First-principles data

| compound | symmetry | case | theory | ionisation energy [eV] |
|---|---|---|---|---|
| Hg2SSe (0 1 0) surface | Cm | 4.3-Å-thick slab | GGA-PBEsol | 5.53 |
| TlIn2P3 (11-20) surface | P3m1 | 4.2-Å-thick slab | r²SCAN | 5.46 |